| Formula | System | Theory | Remark | Result |
|---|---|---|---|---|
| amorphous InGaZnO_x (In/Ga/Zn molar ratio 2/3/1) | O atom (bonded to 2 Ga and 1 Zn at 1.84 to 1.94 Å), pristine structure from quench run 3 | HSE06 on r2SCAN geometries | such values missed their lab check; a learned potential made the glass | electric quadrupole coupling constant C_Q of the O-17 nucleus 4.54 MHz |
| amorphous Ga-Zn-O with Ga:Zn = 5:1 | O atom (bonded to 3 Ga; 3.01 Å from the defect) at interstitial H (charge +1; as a hydroxyl; nearest metals Ga at 2.4 Å, Ga at 2.4 Å, Ga at 2.4 Å, Ga at 2.5 Å and Ga at 2.9 Å) | LAK on r2SCAN geometries | such values missed their lab check; a learned potential made the glass | electric quadrupole coupling constant C_Q of the O-17 nucleus 5.22 MHz |
| amorphous InGaZnO_x (In/Ga/Zn molar ratio 1/4/1) | O atom (bonded to 1 In and 2 Ga at 1.83 to 2.20 Å), pristine structure from quench run 6 | r2SCAN meta-GGA | such values missed their lab check; a learned potential made the glass | electric quadrupole coupling constant C_Q of the O-17 nucleus 5.23 MHz; quadrupolar asymmetry parameter ηQ 0.26 |
| amorphous In-Ga-O with In:Ga = 1:2 | O atom (bonded to 1 In and 2 Ga at 1.83 to 2.08 Å), pristine structure from quench run 4 | r2SCAN meta-GGA | such values missed their lab check; a learned potential made the glass | electric quadrupole coupling constant C_Q of the O-17 nucleus 5.70 MHz; quadrupolar asymmetry parameter ηQ 0.68 |
| amorphous Ga-Zn-O with Ga:Zn = 2:1 | O atom (bonded to 2 Ga and 1 Zn; 2.99 Å from the defect) at an O vacancy holding two H (charge 0; as two H on metals; the missing O was bonded to 3 Ga; nearest metals Ga at 1.8 Å, Ga at 2.1 Å, Ga at 2.2 Å, Zn at 3.4 Å and Ga at 3.5 Å) | LAK on r2SCAN geometries | such values missed their lab check; a learned potential made the glass | electric quadrupole coupling constant C_Q of the O-17 nucleus 4.44 MHz |
| amorphous In-Ga-Zn oxide (In:Ga:Zn = 3:2:1) | O atom (bonded to 3 In and 1 Ga; 3.23 Å from the defect) at interstitial H (charge +1; as a hydroxyl; nearest metals Ga at 2.4 Å, In at 2.6 Å, Ga at 2.7 Å, Ga at 2.7 Å and In at 3.2 Å) | r2SCAN meta-GGA | such values missed their lab check; a learned potential made the glass | electric quadrupole coupling constant C_Q of the O-17 nucleus 1.02 MHz; quadrupolar asymmetry parameter ηQ 0.82 |